DFT results

| Compound | Symmetry | Functional | Result |
|---|---|---|---|
| HfSbS | C2/m | r²SCAN | mean Bader charge (Hf) 1.88 e; mean Bader charge (Sb) -0.71 e; mean Bader charge (S) -1.17 e |
| BaRh2Sn2 | Fddd, orthorhombic | r²SCAN | mean Bader charge (Ba) 1.34 e; mean Bader charge (Rh) -0.85 e; mean Bader charge (Sn) 0.19 e |
| K3FeO3 | C2/m, monoclinic | r²SCAN+U | mean Bader charge (K) 0.82 e; mean Bader charge (Fe) 1.65 e; mean Bader charge (O) -1.37 e |
| NbVIr2Sn2 | Pm | r²SCAN | mean Bader charge (Nb) 1.40 e; mean Bader charge (V) 1.24 e; mean Bader charge (Ir) -1.76 e; mean Bader charge (Sn) 0.44 e |
| Zr2PtAl2 | P4/mbm, tetragonal | r²SCAN | mean Bader charge (Zr) 1.29 e; mean Bader charge (Pt) -3.40 e; mean Bader charge (Al) 0.41 e |
| NaPt5Ge2 | Immm, orthorhombic | r²SCAN | mean Bader charge (Na) 0.84 e; mean Bader charge (Pt) -0.45 e; mean Bader charge (Ge) 0.71 e |
| YTa3C4 | Cmmm, orthorhombic | r²SCAN | mean Bader charge (Y) 1.75 e; mean Bader charge (Ta) 2.02 e; mean Bader charge (C) -1.95 e |
| Sc5Al2Sn | I4/mcm, tetragonal | r²SCAN | mean Bader charge (Sc) 1.25 e; mean Bader charge (Al) -1.97 e; mean Bader charge (Sn) -2.31 e |
| SrAg5Al7 | Imm2, orthorhombic | r²SCAN | mean Bader charge (Sr) 1.30 e; mean Bader charge (Ag) -1.05 e; mean Bader charge (Al) 0.56 e |
| Ag3ZnGaAl | P2_1/m, monoclinic | r²SCAN | mean Bader charge (Ag) -0.34 e; mean Bader charge (Zn) 0.21 e; mean Bader charge (Ga) -0.18 e; mean Bader charge (Al) 1.00 e |
| BiGaZrO5 | C2/c, monoclinic | r²SCAN | mean Bader charge (Bi) 2.02 e; mean Bader charge (Ga) 1.93 e; mean Bader charge (Zr) 2.70 e; mean Bader charge (O) -1.33 e |
| Mg5Sn6 | C2/m, monoclinic | r²SCAN | mean Bader charge (Mg) 1.50 e; mean Bader charge (Sn) -1.25 e |